Task: estimate the r2SCAN result for SrPt₂In₂ [No. 12].
Answer: absorption of a small sphere in water (400 to 700 nm) 25 μm²/μm³ and absorption of a small sphere in water (700 to 1350 nm) 5.0 μm²/μm³

Task: estimate the r2SCAN result for TlCu₆S₄ [No. 139].
Answer: absorption of a small sphere in water (400 to 700 nm) 7.4 μm²/μm³ and absorption of a small sphere in water (700 to 1350 nm) 4.9 μm²/μm³

Q: What does r2SCAN give for La₃Au₄Al₇ [No. 12]?
A: The absorption of a small sphere in water (400 to 700 nm) is 17 μm²/μm³ and the absorption of a small sphere in water (700 to 1350 nm) is 4.6 μm²/μm³.

Task: estimate the r2SCAN result for Zr6PdSn2 [P-62m].
Answer: absorption of a small sphere in water (400 to 700 nm) 17 μm²/μm³ and absorption of a small sphere in water (700 to 1350 nm) 4.8 μm²/μm³

Q: What does r2SCAN give for TaW₅Mo₂ [No. 55]?
A: The absorption of a small sphere in water (400 to 700 nm) is 11 μm²/μm³ and the absorption of a small sphere in water (700 to 1350 nm) is 4.4 μm²/μm³.

Task: estimate the r2SCAN result for MgNiP [No. 129].
Answer: absorption of a small sphere in water (400 to 700 nm) 12 μm²/μm³ and absorption of a small sphere in water (700 to 1350 nm) 14 μm²/μm³

Q: What does r2SCAN give for Mn₃Ni₇Ge₂ [No. 139]?
A: The absorption of a small sphere in water (400 to 700 nm) is 15 μm²/μm³ and the absorption of a small sphere in water (700 to 1350 nm) is 5.4 μm²/μm³.

Task: estimate the r2SCAN result for Ca3Ni2Rh2As4 [P-3m1].
Answer: absorption of a small sphere in water (400 to 700 nm) 25 μm²/μm³ and absorption of a small sphere in water (700 to 1350 nm) 8.9 μm²/μm³

Q: What does r2SCAN give for CaNi₃B₂ [No. 181]?
A: The absorption of a small sphere in water (400 to 700 nm) is 20 μm²/μm³ and the absorption of a small sphere in water (700 to 1350 nm) is 5.7 μm²/μm³.

Task: estimate the r2SCAN result for Mg₂VIr₃ [No. 65].
Answer: absorption of a small sphere in water (400 to 700 nm) 8.0 μm²/μm³ and absorption of a small sphere in water (700 to 1350 nm) 3.1 μm²/μm³

Task: estimate the r²SCAN+rVV10 result for HgBiAs [No. 63].
Answer: absorption of a small sphere in water (400 to 700 nm) 8.9 μm²/μm³ and absorption of a small sphere in water (700 to 1350 nm) 2.0 μm²/μm³

Task: estimate the r2SCAN result for V₁₃W₃ [No. 38].
Answer: absorption of a small sphere in water (400 to 700 nm) 11 μm²/μm³ and absorption of a small sphere in water (700 to 1350 nm) 5.8 μm²/μm³

Q: What does r2SCAN give for La₃AgGa₃Ge₂ [No. 189]?
A: The absorption of a small sphere in water (400 to 700 nm) is 13 μm²/μm³ and the absorption of a small sphere in water (700 to 1350 nm) is 4.1 μm²/μm³.

Task: estimate the r2SCAN result for Y₃AgIn₂ [No. 123].
Answer: absorption of a small sphere in water (400 to 700 nm) 17 μm²/μm³ and absorption of a small sphere in water (700 to 1350 nm) 4.8 μm²/μm³

Q: What does r2SCAN give for WCr₂Ga [No. 123]?
A: The absorption of a small sphere in water (400 to 700 nm) is 7.8 μm²/μm³ and the absorption of a small sphere in water (700 to 1350 nm) is 2.9 μm²/μm³.

Q: What does r2SCAN give for Th₂Zn₁₇ [No. 166]?
A: The absorption of a small sphere in water (400 to 700 nm) is 10 μm²/μm³ and the absorption of a small sphere in water (700 to 1350 nm) is 3.0 μm²/μm³.